Simulation summary

GGA-PBE predicts that YCo$_2$Si$_2$ in I4/mmm has a volume of 15 Å³ per atom. Our DFT code (PBE) predicts that Rh$_3$Sn/Rh(111) under −1% strain at 60 °C and 100 Pa has a lowest exchange energy with the second layer of 0.89 eV, a barrier of OH + H of 0.72 eV and a log10 of the cleaning time in seconds of 0.34. VASP (PBEsol with hybrid band edges) predicts that BP, doped with 10^18.1 cm⁻³ Be, grown at 1100 °C with anion share 0.3 and 10^−1 bar of hydrogen, annealed at 700 °C has a log10 of the holes per cm³ of 17.87, an acceptor level of 0.0792 eV, a log10 of the solubility per cm³ of 19.11 and a supersaturation of -0.530 eV. r2SCAN+rVV10 predicts that the (114) facet of Cs$_2$YbCl$_4$ in I4/mmm (remark: may be polar) has a surface energy of 0.4 J/m². VASP (PBE) gives Si solute in Al under +0.7 GPa at T = 155 °C (remark: positive pressure is hydrostatic tension) a solute-vacancy binding energy of 0.0785 eV, a solute's relaxation volume of -2.65 Å³, an attempt frequency of 2.40 THz and a log10 of the solute's D in cm²/s of -14.74. r²SCAN predicts that MgNiSi in P4/nmm has a volume of 15 Å³ per atom. r2SCAN+rVV10 gives SbO(AsO$_4$) in C2/c a Fröhlich coupling α of the electrons of 1.72, a binding of the electrons' large polaron of 113.7 meV, a mass of the electrons' large polaron of 0.601 mₑ, a static permittivity behind the polarons of 8.0 and a mean energy of the longitudinal polar phonons of 65 meV. r2SCAN+rVV10 predicts that NaGaCl2 in Cmcm has a magnetic moment of 0.0 μB per atom.